Simulation summary

| compound | symmetry | system | theory | result |
|---|---|---|---|---|
| tetragonal Pt6Rh2Fe | P4_2/mnm, No. 136 | - | r2SCAN meta-GGA | field gradient's asymmetry (Fe) 0.07 |
| triclinic Co3K6Cl14 | P1, No. 1 | - | r²SCAN+U+rVV10 | mean electron mass 45.00 m_e |
| Ca5In2N4 | Cmce | - | r2SCAN meta-GGA | energy above hull 8 meV/atom; cohesive energy 3.96 eV/atom; states at Fermi level 0.17 per eV per atom; unenhanced Sommerfeld coefficient 4.5 mJ/(mol K²) |
| orthorhombic MnCrMo | Imma, No. 74 | - | r²SCAN with spin–orbit coupling | magnetic anisotropy constant 2.13 MJ/m³; magnetic anisotropy energy 0.26 meV per magnetic atom; magnetic anisotropy field 11 T; magnetic hardness parameter 3.45; bound on the energy product 45 kJ/m³ |
| Cu2MgSnSe4 | P-42m | - | HSE06 with spin–orbit coupling | undoped Seebeck coefficient with scattering by density of states (300 K) -690 μV/K; undoped Seebeck coefficient with scattering by density of states (600 K) -362 μV/K; undoped Seebeck coefficient with scattering by density of states (900 K) -251 μV/K |
| monoclinic PdHgP2O7 | C2/c, No. 15 | absolute temperature 300 K | r2SCAN meta-GGA | lattice thermal conductivity (a) 1.8 W/(m K); lattice thermal conductivity (b) 1.4 W/(m K); lattice thermal conductivity (c) 2.0 W/(m K) |
| KMgNiCl6 | C2 | - | r²SCAN+U+rVV10 shifted to the HSE06 gap | direct absorption at 589 nm 11 per μm |
| tetragonal Sn2Sr5As | I4/mcm, No. 140 | - | r2SCAN meta-GGA | net moment 0.0 μB/atom |
| rhombohedral K2GeI6O18 | R-3, No. 148 | oxygen interstitial | r²SCAN with HSE06 band edges | transition level above valence band (+3/+2) 0.55 eV; transition level above valence band (+2/+1) 1.15 eV |
| R-3c Al6Ge5(10-11) on Cmc21 Si2N2O(100) | - | - | r²SCAN+rVV10 | work of separation 2.53 J/m²; interface dipole -0.34 eV |
| monoclinic InAu2Ba2 | C2/c, No. 15 | - | r2SCAN meta-GGA | quadrupole coupling size (Au) 449 MHz; highest NQR line (Au) 227 MHz |
| triclinic VCr4KSe8 | P-1, No. 2 | - | r2SCAN meta-GGA | electrons per atom (filled shells, K 3p) 6.0; band centre from the valence band top (filled shells, K 3p) -14.74 eV; electrons per atom (filled shells, Cr 3d) 4.7; band centre from the valence band top (filled shells, Cr 3d) -2.47 eV; electrons per atom (filled shells, V 3d) 3.7; band centre from the valence band top (filled shells, V 3d) -1.86 eV |